Simulation summary

At the HSE06@PBE level, a two-dimensional structure of plumbous bromide in No. 166 (2 layers) shows an E_vac − E_CBM of 4.0 eV.